At the HSE06-D3(BJ) on r2SCAN+rVV10 geometries level, a parallel bilayer of BN midway between Ab Bc and Ab Ca stacking (under 1 GPa of vertical compressive stress, atomic planes lettered upward, capitals mark anions) (remark: not checked against measurements; sensitive to the layer spacing, which this method didn't relax) shows an energy (enthalpy) relative to Ab Bc stacking of 4.86 meV per unit cell.